{"compound": "Sn2Pt2Ca", "space_group": "P4/nmm, tetragonal", "system": "Mössbauer hyperfine parameters of 119Sn", "method": "r2SCAN", "⟨δ⟩ relative to CaSnO3 or SnO2 [mm/s]": 1.62}
{"compound": "Sn3Sr", "space_group": "P4mm, tetragonal", "system": "Mössbauer hyperfine parameters of 119Sn", "method": "r2SCAN", "⟨δ⟩ relative to CaSnO3 or SnO2 [mm/s]": 2.54}
{"compound": "Sn3AlPt4La2", "space_group": "P-4m2, tetragonal", "system": "Mössbauer hyperfine parameters of 119Sn", "method": "r2SCAN", "⟨δ⟩ relative to CaSnO3 or SnO2 [mm/s]": 1.54}
{"compound": "Sn3Ni2Ca", "space_group": "C2/m, monoclinic", "system": "Mössbauer hyperfine parameters of 119Sn", "method": "r2SCAN", "⟨δ⟩ relative to CaSnO3 or SnO2 [mm/s]": 1.88}